Computed values

crystal  symmetry  system  functional  remark  result
Sc₄AgZn₂In  R-3m  -  r2SCAN meta-GGA  -  near-Fermi-level density of states (DOS, window half-width ≈ 0.4 eV) 0.755 states/eV per atom
NaBH4  P42/nmc  Zn substituting for B, 1 in 8  MACE-MPA-0 (machine-learned potential)  doubtful: it relaxed to a cell whose proportions differ from the given one's by over 8%  substitution energy 2.92 eV
Cu2Sb-type MnAlGe  P4/nmm  Ti replacing Mn (Ti_Mn), 1 out of 8  r2SCAN meta-GGA  -  lattice parameter a 3.876 Å; c-axis length 6.061 Å; mean distance between the dopant and its 12 nearest neighbours 2.697 Å; change in average atomic volume 2.309 %
Cu₂SnCl₆  R-3  ultrathin sheet, 1 monolayer  vdW-DF-cx  -  cleavage energy E_cl 0.35 J/m²
Nb₅Ir₄Pd  P4/mmm  -  SevenNet-0 (machine-learned potential)  without LO-TO splitting  top zone-centre optical mode 180 1/cm
Ba₂SrCaTe₄  P2/m  -  TM  -  formation energy per atom -1.80 eV atom⁻¹
Tl2ZrS3  P21/m  neutral Zr vacancy, 24-atom cell  DFT-LDA  -  calculated maximum gap around the Fermi energy 0.311 eV; calculated highest occupied to lowest unoccupied eigenvalue gap 0.311 eV
CaMg₂Rh(010)  Pnma  film 3.9 angstroms in thickness  HSE06 hybrid DFT  -  work function 3.24 eV
MgLaCu₂Al(100)  I-4m2  film 4.1 angstroms in thickness  r2SCAN+SOC  -  surface formation energy 1.13 J/m²
BaIr₂BP  I4mm  neutral P-site vacancy (V_P), calculated in a cell of 25 atoms  HSE06 hybrid DFT  -  near-Fermi-level density of states (DOS, window half-width ≈ 0.4 eV) 0.303 states/eV per atom
ZnInGa₃  P1  Cd replacing Zn (Cd_Zn), 1 out of 5  HSE06 hybrid DFT  doubtful: it includes the strain energy of another functional's geometry  substitution energy 0.17 eV
HgZnSeTe  P3m1  (11-20) surface, 6.4 Å film  DFT (PBEsol)  -  CBM depth below vacuum 4.04 eV
NbRu₂Pt  P4/mmm  Ta replacing Nb (Ta_Nb), 1 out of 8  DFT (PBEsol)  -  substitution energy -0.22 eV
NbV₆Mo₂  -  (001) thin film, ≈9-Å-thick layer with the outermost V substituted by Ti, indices in the ordered crystal's lattice basis  DFT (PBEsol)  -  work function 3.38 eV
NiGeO3  R-3  (0001) surface, 13.6 Å film  HISS  -  net spin moment 0.40 μB per atom
NbMo₃C₂N₂  P-6m2  -  r2SCAN meta-GGA  -  lattice parameter a 2.908 Å; c-axis length 11.37 Å